Simulation summary

Formula  Symmetry  Case  Theory  Remark  Specific surface energy [J m⁻²]
tetragonal RhCaSi  P4/nmm  (100) slab, 14.3 Å thin film  HSE06  doubtful: it includes the strain energy of another functional's geometry  1.18
tetragonal Rh₈Ru  I4/mmm  (100) slab, 4.0 Å thin film  PBEsol  -  2.83